Task: estimate the r2SCAN with HSE06 band edges result for substitutional S on the O site (SO) in magnesium selenite (MgSeO3) (space group Pnma) (Wyckoff position 8d at (0.18, 0.08, 0.36)) (remark: further charges may be stable).
Answer: charge-state transition level (4+/2+) referenced to the VBM 0.24 eV, charge-state transition level (4+/2+) under the CBM 5.37 eV, charge-state transition level (2+/0) referenced to the VBM 1.08 eV and charge-state transition level (2+/0) under the CBM 4.53 eV

Task: estimate the r2SCAN+rVV10 with HSE06 band edges result for the S self-interstitial (S_i) in InAsS3 (space group Pnma) (at the chemical potential limit most favorable to the defect) (remark: further charges may be stable).
Answer: energy of formation for net charge +4 with the electron chemical potential at the VBM -1.79 eV, energy of formation for net charge +3 with the electron chemical potential at the VBM -1.21 eV, energy of formation for net charge +2 with the electron chemical potential at the VBM -0.91 eV, energy of formation for net charge +1 with the electron chemical potential at the VBM 0.12 eV, energy of formation for net charge 0 with the electron chemical potential at the VBM 0.81 eV and energy of formation for net charge -1 with the electron chemical potential at the VBM 2.99 eV

Task: estimate the r²SCAN result for the (010) surface of MnFe5Al6 (space group Cmmm) (ending in Fe2Al2 over MnFeAl2).
Answer: outward displacement of the outermost Fe atoms relative to the slab centre -0.10 angstrom and outward displacement of the outermost Al atoms relative to the slab centre 0.17 angstrom

Q: What does r2SCAN+rVV10 give for a random alloy of ZnTe0.889Se0.111 (space group F-43m)?
A: The average Zn–Te bond length is 2.63 angstrom and the average Zn–Se bond length is 2.49 angstrom.